First-principles data

## cubic CaPt4Ag in F-43m, #216, neutral platinum-site vacancy, calculated in a cell of 24 atoms
r²SCAN results
mean outward NN displacement Δr around the defect: 0.013 Å
largest displacement of a host atom: 0.068 Å

## rhombohedral FrTlCl3 in R-3, #148, francium-site rubidium, 1 in every 6 substituted
LDA results
theoretical max. energy gap near E_F: 1.117 eV
theoretical energy separation between the highest filled and lowest empty states: 0.921 eV

## CuGePSe in R3m, Bi substituting for Se, 1 in 13
PBEsol results
density of states N(E) averaged over approximately E_F ± 0.4 eV: 0.252 states/eV per atom

## monoclinic RuCo2NiAl4 in C2, #5
PBEsol results
lattice parameter along the a axis: 5.765 Å
b lattice parameter: 11.33 Å
c-axis length: 2.917 Å

## hexagonal TaCo6Al in P-6m2, #187
r²SCAN results
density of states N(E) averaged over approximately E_F ± 0.4 eV: 0.962 states/eV per atom
near-E_F spin polarization: -66.90 %
largest local magnetic moment (spin contribution): 1.363 μ_B

## TiSi3TaC5 in P3m1, neutral C vacancy (site 1 of 5), 40-atom cell
WC results
density of states N(E) averaged over approximately E_F ± 0.4 eV: 0.202 states/eV per atom

## trigonal Mg2Ti4CN in P-3m1, #164, (11-20)-oriented surface, 4.6-Å-thick slab
HSE06 results
density of states N(E) averaged over approximately E_F ± 0.2 eV: 0.592 states/eV per atom

## ScRh6As4 in P-6m2, neutral As vacancy (6-fold site), 33-atom cell, from the pure elements
PBEsol results
defect formation energy: 2.54 eV

## orthorhombic Cs2YbBr3Cl in Immm, #71
HSE06 results
electron band mass: 0.37 mₑ

## CrB-type yttrium monosilicide, yttrium-site scandium, 1 in every 16 substituted
vdW-DF3-opt2 results
density of states N(E) averaged over approximately E_F ± 0.4 eV: 0.542 states/eV per atom

## trigonal Cd3SSe2 in P3m1, #156, selenium-site phosphorus (site 2 of 4), 8.33% P doping
HSE06 results
theoretical energy separation between the highest filled and lowest empty states: 0.000 eV

## Cd2SiGeP4 in I-4
HSE06 results
Debye temperature from elastic constants: 370.9 K

## trigonal PbAl2ZrO6 in P-3m1, #164, (10-10)-oriented surface, 6.0-Å-thick slab
HSEsol results
theoretical band-gap energy: 3.25 eV

## WAl12 in Im-3, Sb substituting for W, 1 in 4
r²SCAN results
lattice parameter along the a axis: 7.588 Å
mean dopant–neighbour distance over the 12 closest atoms: 2.935 Å
ΔV_atom/V_atom: 1.946 %

## L12 TaRh3 in Pm-3m, #221, tantalum-site copper, 1 in every 8 substituted
HSE06 results
ΔE_sub: 3.50 eV

## tetragonal ScTiAl6 in P4/mmm, #123, aluminum-site silicon (next to 8 Al, 2 Sc and 2 Ti), 1 in every 24 substituted
LDA results
density of states N(E) averaged over approximately E_F ± 0.4 eV: 0.449 states/eV per atom